First-principles data

ωB97M-V//PBE0-D3(BJ) gives the gas-phase reaction SiHMe(OEt)2 → SiHMe(OH)(OEt) + C2H4 (remark: not checked against measurements) an activation enthalpy at 298 K (one step) of 262.3 kJ/mol, a Gibbs energy of activation at 298 K and 1 bar (one step) of 262 kJ/mol, a Gibbs energy of activation at 500 K and 1 bar (one step) of 262 kJ/mol and a Gibbs energy of activation at 700 K and 1 bar (one step) of 261 kJ/mol.
PBE0-D3(BJ)//ωB97X-D3(BJ) gives the gas-phase reaction Hf(CH3CH(CH3)O)4 + SiH3OH → Hf(CH3CH(CH3)O)3(OSiH3) + CH3CH(CH3)OH (second reactant: a molecular model of a lone silanol, in its smallest model; surface modeled: silica) (remark: not checked against measurements; the saddle lies below the separated products) an activation enthalpy at 298 K (from separated reactants, singlet path) of -43.2 kJ/mol.
PW6B95-D3(BJ)//ωB97X-D3(BJ) gives the gas-phase reaction Hf(CH3O)3Cp + HOSiH2OSiH2OH → Hf(OSiH2OSiH2OH)(CH3O)3 + CpH (second reactant: a molecular model of a pair of neighbouring silanols; surface modeled: silica) (remark: not checked against measurements; a proton relay through the neighboring OH wasn't searched, and can be far lower; another of the model's groups binds in the highest saddle, which may lie too low) an activation enthalpy at 298 K (from separated reactants, singlet path) of -5.6 kJ/mol.
PBE0-D3(BJ)//ωB97X-D3(BJ) predicts that the gas-phase protolysis Ru(C2H5)Cp(CO)2 + HI → RuCpI(CO)2 + C2H6 (remark: the same calculation in ωB97M-V missed its lab check on activation energies) has an activation enthalpy at 298 K (from separated reactants, singlet path) of 49.0 kJ/mol.
CCSD(T)//PBE0-D3(BJ) gives the gas-phase reaction Al(CH3CH(CH3)O)(C2H5)2 → Al(C2H5)2(CH3) + CH3CHO (remark: the same calculation in ωB97M-V missed its lab check on main-group barriers; the saddle lies below the separated products) an activation enthalpy at 298 K (one step) of 163.7 kJ/mol.
ωB97M-V//ωB97X-D3(BJ) predicts that the gas-phase oxygen transfer MoO2Cl2 + CO → MoOCl2 + CO2 (remark: this method missed its lab check on activation energies) has an activation enthalpy at 298 K (from separated reactants, singlet path) of 130.6 kJ/mol.
r²SCAN-D4//PBE0-D3(BJ) predicts that the gas-phase reaction Ti(OEt)4 + H2O → Ti(OH)(OEt)3 + EtOH (remark: not checked against measurements; the saddle lies below the separated products; the barrier from the reactants' complex may be much higher) has an activation enthalpy at 298 K (one step, from separated reactants) of -2.0 kJ/mol.
r²SCAN-D4//ωB97X-D3(BJ) predicts that the gas-phase protolysis Cu(Me-amd) + N2H4 → Cu(NH2NH) + HMe-amd (HMe-amd: N,N'-dimethylacetamidine, Me-amd: N,N'-dimethylacetamidinate) (remark: the same calculation in ωB97M-V missed its lab check on activation energies; the saddle lies below the separated products) has an activation enthalpy at 298 K (from separated reactants, singlet path) of -107.2 kJ/mol.
CCSD(T)//ωB97X-D3(BJ) predicts that the gas-phase silylation AlH(CH3)2 + SiH4 → Al(SiH3)(CH3)2 + H2 (remark: not checked against measurements) has an activation enthalpy at 298 K (from separated reactants, singlet path) of 110.9 kJ/mol.
CCSD(T)//PBE0-D3(BJ) predicts that the gas-phase reaction Cu(NEtMe) → Cu(NHMe) + C2H4 (remark: not checked against measurements) has an activation enthalpy at 298 K (one step) of 219.4 kJ/mol.
RPBE//PBE0-D3(BJ) gives the gas-phase reaction Al(C2H5)2(hfac) → AlH(C2H5)(hfac) + C2H4 (hfac: hexafluoroacetylacetonate) (remark: the same calculation in ωB97M-V missed its lab check on main-group barriers) an activation enthalpy at 298 K (one step) of 193.2 kJ/mol.
PW6B95-D3(BJ)//ωB97X-D3(BJ) (ωB97X-V for some structures) gives the gas-phase oxidative addition Ru(PhEt) + H2O → RuH(PhEt)(OH) (PhEt: ethylbenzene) (remark: the same calculation in ωB97M-V missed its lab check on activation energies) an activation enthalpy at 298 K (from separated reactants, triplet path) of 38.6 kJ/mol.
RPBE//PBE0-D3(BJ) gives the gas-phase reaction Al(N(CH3)2)2(iPr-amd) → Al(CH3CH(CH2)NC(CH3)NCH(CH3)CH3)(N(CH3)2) + HN(CH3)2 (iPr-amd: N,N'-diisopropylacetamidinate) (remark: the same calculation in ωB97M-V missed its lab check on main-group barriers) an activation enthalpy at 298 K (one step) of 206.5 kJ/mol.
optB88-vdW//PBE0-D3(BJ) predicts that the gas-phase reaction Al(EtCp)(CH3)2 → Al(CH3)3 + cyclo[C(CH2)CHCHCHCH] (remark: the same calculation in ωB97M-V missed its lab check on main-group barriers; a bond opens before this saddle, over an unknown barrier) has an activation enthalpy at 298 K (one step) of 154.4 kJ/mol.
ωB97M(2)//PBE0-D3(BJ) gives the gas-phase reaction SiMe3(NHSiMe3) + HF → SiMe3F + SiMe3(NH2) (remark: not checked against measurements; the barrier from the reactants' complex may be much higher) an activation enthalpy at 298 K (one step, from separated reactants) of 46.4 kJ/mol.
PBE0-D3(BJ)//ωB97X-D3(BJ) gives the gas-phase reaction between MoO$_{2}$Br$_{2}$ and H$_{2}$ yielding the addition product MoH(O)(OH)Br$_{2}$ (remark: not checked against measurements) an activation enthalpy at 298 K (from separated reactants, singlet path) of 162.0 kJ/mol.
r²SCAN-D4//ωB97X-D3(BJ) predicts that the gas-phase protolysis SiH2Cl2 + CH3CH(CH3)OH → SiH2ClOCH(CH3)2 + HCl (remark: the same calculation in ωB97M-V missed its lab check on activation energies) has an activation enthalpy at 298 K (from separated reactants, singlet path) of 17.8 kJ/mol.
ωB97M(2)//ωB97M-V gives the gas-phase reaction SiH3Cl → SiH2 + HCl (remark: not checked against measurements; the saddle lies below the separated products) an activation enthalpy at 298 K (one step) of 310.4 kJ/mol.
CCSD(T)//PBE0-D3(BJ) gives the gas-phase reaction GaCl2(NHMe) → GaHCl2 + HN=CH2 (remark: not checked against measurements) an activation enthalpy at 298 K (one step) of 184.8 kJ/mol.
ωB97M-V//PBE0-D3(BJ) predicts that the gas-phase reaction TeH(tBu) → TeH2 + Me2C=CH2 (remark: not checked against measurements; spin-contaminated) has an activation enthalpy at 298 K (one step) of 204.5 kJ/mol, a Gibbs energy of activation at 298 K and 1 bar (one step) of 194 kJ/mol, a Gibbs energy of activation at 500 K and 1 bar (one step) of 189 kJ/mol and a Gibbs energy of activation at 700 K and 1 bar (one step) of 186 kJ/mol.
CCSD(T)//PBE0-D3(BJ) predicts that the gas-phase reaction SnCl3(NMe2) → SnHCl3 + MeN=CH2 (remark: not checked against measurements) has an activation enthalpy at 298 K (one step) of 249.9 kJ/mol.
ωB97M-V//PBE0-D3(BJ) gives the gas-phase reaction SnH3(OiPr) → SnH3(OH) + propene (remark: not checked against measurements) an activation enthalpy at 298 K (one step) of 251.7 kJ/mol, a Gibbs energy of activation at 298 K and 1 bar (one step) of 249 kJ/mol, a Gibbs energy of activation at 500 K and 1 bar (one step) of 248 kJ/mol and a Gibbs energy of activation at 700 K and 1 bar (one step) of 246 kJ/mol.
optB88-vdW//PBE0-D3(BJ) predicts that the gas-phase reaction Pt(CH3)3Cp → Pt(CH3)2 + cyclo[CH(CH3)CHCHCHCH] (remark: the same calculation in ωB97M-V missed its lab check on main-group barriers) has an activation enthalpy at 298 K (one step) of 178.0 kJ/mol.
PW6B95-D3(BJ)//ωB97X-D3(BJ) gives the bimolecular gas-phase exchange RhH(CO)$_{4}$ + SiH$_{2}$Cl$_{2}$ → RhCl(CO)$_{4}$ + SiH$_{3}$Cl (remark: not checked against measurements; part of the path wasn't followed, so the barrier may be higher) an activation enthalpy at 298 K (from separated reactants, singlet path) of 127.0 kJ/mol.